Compound & Space group & Case & Method & Remark & Result \\
\hline
B_W in a-Ru46W28N26 & - & mean over sites & DFT-r2SCAN & a learned potential made the glass & B Bader charge 1.43 e; B Bader volume 4.6 Å³; local magnetic moment of B 0 Bohr magnetons; separation of the boron atom from its closest neighbor 1.46 Å \\
h-boron nitride & - & C–C complex (C(B)–C(N)), at the measured lattice, charge 0, atom: B with 2 N at 1.44 to 1.45 Å and 1 C at 1.50 Å, 1.5 Å from the defect & DFT-r2SCAN & - & ground-state Bader charge of B 2.12 e; Δq_Bader(B) relative to the pristine bulk -0.10 e \\
hexagonal Ta2AlC & P63/mmc, #194 & B(i) diffusion, at rest B takes a site of C and pushes that atom out, at the highest saddle for diffusion in three dimensions, B next to 2 C and 1 Ta & DFT-r2SCAN & - & net Bader charge of boron -0.20 e; V_Bader(B) 7.5 Å³ \\
bromellite (beryllia) & - & B–B complex (B(Be)–B(Be)), charge 0, atom: B with 3 O at 1.51 to 1.69 Å and 1 B at 1.73 Å, part of the defect & DFT-r2SCAN & - & ground-state Bader charge of B 1.52 e \\